{"compound": "W2C", "space_group": "P-31m, No. 162", "system": "Ge(W) center, chemical-potential range limited by precipitation of the pure elements or by vacancies forming spontaneously, without other compounds as competing phases", "method": "optB86b-vdW on r²SCAN geometries", "remark": "not checked against measurements", "solution energy (W-rich, Ge from bulk Ge) [eV]": 2.85, "solution energy (C-rich, Ge from bulk Ge) [eV]": 2.77}
{"compound": "Ta2N", "space_group": "P-31m, No. 162", "system": "Na(Ta) center, chemical-potential range limited by precipitation of the pure elements or by vacancies forming spontaneously, without other compounds as competing phases", "method": "RPBE on r²SCAN geometries", "remark": "not checked against measurements", "solution energy (Ta-rich, Na from bulk Na) [eV]": 2.39, "solution energy (N-rich, Na from bulk Na) [eV]": 1.21}
{"compound": "TaSi2", "space_group": "P6_222, No. 180", "system": "Nb(Ta) center", "method": "RPBE on r²SCAN geometries", "remark": "not checked against measurements", "solution energy (against bulk Nb and bulk Ta) [eV]": -0.26}
{"compound": "Ti2AlC", "space_group": "P6_3/mmc, No. 194", "system": "Ge(i) center", "method": "RPBE on r²SCAN geometries", "remark": "not checked against measurements", "solution energy (against bulk Ge) [eV]": 0.36}